Simulation summary

Calculations on Mn3In2F8 (space group C2/m) with r2SCAN+U+rVV10 and HSE06 yield a highest polar longitudinal frequency of 441 cm-1.
With r2SCAN meta-GGA, we obtain for ZrSn2O6 (space group P-31m) a highest polar longitudinal frequency of 712 cm-1.
With r2SCAN meta-GGA, we obtain for BaAg2SiSeS3 (space group P1) a highest polar longitudinal frequency of 534 cm-1.
Calculations on CaBi2TiO6 (space group R3) with r2SCAN meta-GGA yield a highest polar longitudinal frequency of 679 cm-1.
With r2SCAN+U and HSE06, we obtain for maricite sodium manganese(II) phosphate a highest polar longitudinal frequency of 1143 cm-1.
Calculations on ZnInAlTe2Se2 (space group P1) with r2SCAN and r2SCAN+rVV10 yield a highest polar longitudinal frequency of 367 cm-1.
With r2SCAN and HSE06, we obtain for KMnP (space group P4/nmm) a highest polar longitudinal frequency of 319 cm-1.
Calculations on rhombohedral praseodymium orthoaluminate with r2SCAN meta-GGA yield a highest polar longitudinal frequency of 741 cm-1.
Calculations on Ba3Sc2S6 (space group I4/mmm) with r2SCAN and r2SCAN+rVV10 yield a highest polar longitudinal frequency of 426 cm-1.
With r2SCAN meta-GGA, we obtain for Ba5HfN4F2 (space group Amm2) a highest polar longitudinal frequency of 655 cm-1.
Calculations on Pb2PdBr6 (space group P21/c) with r2SCAN and r2SCAN+rVV10 yield a highest polar longitudinal frequency of 250 cm-1.
With r2SCAN meta-GGA, we obtain for LaMgCuP2 (space group P3m1) a highest polar longitudinal frequency of 403 cm-1.
Calculations on Mg3(BO3)(OH)3 (space group P63/m) with r2SCAN meta-GGA yield a highest polar longitudinal frequency of 3806 cm-1.
With r2SCAN and r2SCAN+rVV10, we obtain for Ba2SrTe3 (space group Immm) a highest polar longitudinal frequency of 151 cm-1.
With r2SCAN meta-GGA, we obtain for orthorhombic bismuth metasilicate (space group Cmc21) a highest polar longitudinal frequency of 1075 cm-1.
Calculations on MgAl2O4 (space group P3m1) with r2SCAN meta-GGA yield a highest polar longitudinal frequency of 859 cm-1.
With r2SCAN meta-GGA, we obtain for GaPSeS3 (space group P1) a highest polar longitudinal frequency of 566 cm-1.
With r2SCAN meta-GGA, we obtain for Ca7GeN6 (space group Pbcn) a highest polar longitudinal frequency of 715 cm-1.
Calculations on Cu3Ga3SiSe8 (space group P-4) with r2SCAN meta-GGA yield a highest polar longitudinal frequency of 423 cm-1.
With r2SCAN meta-GGA, we obtain for RbAuF6 (space group R-3) a highest polar longitudinal frequency of 658 cm-1.
With r2SCAN and r2SCAN+rVV10, we obtain for Sr3BiN (space group P63/mmc) a highest polar longitudinal frequency of 451 cm-1.
Calculations on Mg2TaVO6 (space group R3) with r2SCAN+U and HSE06 yield a highest polar longitudinal frequency of 813 cm-1.
With r2SCAN and r2SCAN+rVV10, we obtain for Tl2PdCl4 (space group P4/mmm) a highest polar longitudinal frequency of 326 cm-1.
Calculations on BaSnTeO6 (space group P312) with r2SCAN meta-GGA yield a highest polar longitudinal frequency of 694 cm-1.
With r2SCAN meta-GGA, we obtain for dirubidium selenate (Rb2SeO4) (space group Pnma) a highest polar longitudinal frequency of 909 cm-1.
Calculations on Hg2ZnS3 (space group P3m1) with r2SCAN meta-GGA yield a highest polar longitudinal frequency of 327 cm-1.
Calculations on Bi2Si2O7 (space group C2/m) with r2SCAN meta-GGA yield a highest polar longitudinal frequency of 1107 cm-1.
With r2SCAN meta-GGA, we obtain for tritin tetraoxide (Sn3O4) (space group Pbam) a highest polar longitudinal frequency of 611 cm-1.
With r2SCAN+U and HSE06, we obtain for potassium trichloronickelate(II) (KNiCl3) (space group P63cm) a highest polar longitudinal frequency of 284 cm-1.
Calculations on Ag2ZnGeSe4 (space group I-4) with r2SCAN meta-GGA yield a highest polar longitudinal frequency of 273 cm-1.
With r2SCAN+U and PBEsol+U, we obtain for KW3Cl9 (space group P-31m) a highest polar longitudinal frequency of 330 cm-1.
With PBEsol+U, we obtain for barium manganese tetrafluoride (BaMnF4) (space group Cmc21) a highest polar longitudinal frequency of 459 cm-1.